Calculated properties

compound	space group	functional	remark	total magnetic moment per atom [μB per atom]
Ba1 O3 Re1	#12	DFT-HSE06	-	0.00
Cr1 Mg1 O12 P4	#15	r2SCAN+U	the magnetic order is undecided	0.22
S4 Sn2 Zr1	#12	r2SCAN+rVV10	-	0.00
NbTeF2	P-1	r2SCAN+rVV10	-	0.00
Co4 Fe8 O30 P3 V3	#5	r2SCAN+U	-	0.00
F4 Ga1 H1	#71	r2SCAN+rVV10	-	0.00
beta-cristobalite SiO$_2$	#122	DFT-HSE06	-	0.00
Lu2 O5 Zr1	#15	DFT-r2SCAN	-	0.00
F2 Na15 O18 Re1 Sn4	#2	r2SCAN+rVV10	-	0.00
As4 Bi2 Sn2 Sr1	#164	DFT-PBEsol	-	0.00
La4 Li1 Mo1 O12 Re2	#2	DFT-HSE06	-	0.15
As6 Mo2 Sn1 Sr1	#1	DFT-r2SCAN	-	0.00